Crystal & Symmetry & Functional & Result \\
\hline
BaAcBiO4 & Imma & r²SCAN & Ba 5p orbital occupancy per atom 5.8; occupied Ba 5p band centre relative to the VBM -11.51 eV; Bi 6s orbital occupancy per atom 1.8; occupied Bi 6s band centre relative to the VBM -8.33 eV; Bi 6p orbital occupancy per atom 1.3; occupied Bi 6p band centre relative to the VBM -3.52 eV \\
double perovskite Y$_{2}$NiMnO$_{6}$ & - & r2SCAN+U & Y 4d orbital occupancy per atom 1.2; occupied Y 4d band centre relative to the VBM -3.22 eV; Ni 3d orbital occupancy per atom 8.2; occupied Ni 3d band centre relative to the VBM -2.79 eV; Mn 3d orbital occupancy per atom 4.8; occupied Mn 3d band centre relative to the VBM -4.00 eV \\
C$_{12}$H$_{10}$Br$_{6}$CuN$_{2}$O$_{2}$ & P2$_{1}$/c & r2SCAN+rVV10 & N 2p orbital occupancy per atom 4.3; occupied N 2p band centre relative to the VBM -6.65 eV; H 1s orbital occupancy per atom 0.5; occupied H 1s band centre relative to the VBM -7.27 eV; Cu 3d orbital occupancy per atom 9.3; occupied Cu 3d band centre relative to the VBM -2.55 eV \\
LaY$_{3}$Ga$_{4}$ intermetallic & P4/mmm & r²SCAN & Ga 4s orbital occupancy per atom 1.2; band center ε_4s − E$_{F}$ of occupied Ga states -6.30 eV; Ga 4p orbital occupancy per atom 2.1; band center ε_4p − E$_{F}$ of occupied Ga states -1.94 eV \\
K$_{2}$MnGeSe$_{4}$ & I$\bar{4}$2m & r2SCAN+rVV10 & Ge 4p orbital occupancy per atom 2.3; Se 4p orbital occupancy per atom 4.8; occupied Se 4p band centre relative to the VBM -2.01 eV \\
Sc$_{3}$Zn$_{2}$In$_{4}$ intermetallic & C2/m & r²SCAN & In 5p orbital occupancy per atom 2.7; band center ε_5p − E$_{F}$ of occupied In states -2.96 eV \\
barium chromium oxide (BaCr$_{2}$O$_{4}$) & Pmmn & r2SCAN+U & Ba 5p orbital occupancy per atom 5.8; occupied Ba 5p band centre relative to the VBM -11.98 eV; Cr 3d orbital occupancy per atom 4.1; occupied Cr 3d band centre relative to the VBM -2.16 eV; O 2p orbital occupancy per atom 5.1; occupied O 2p band centre relative to the VBM -3.32 eV \\
GaC$_{5}$NH$_{5}$I$_{3}$ & P$\bar{1}$ & r2SCAN+rVV10 & N 2p orbital occupancy per atom 3.5; occupied N 2p band centre relative to the VBM -5.61 eV; H 1s orbital occupancy per atom 0.7; occupied H 1s band centre relative to the VBM -6.20 eV; Ga 4s orbital occupancy per atom 1.0; occupied Ga 4s band centre relative to the VBM -6.85 eV \\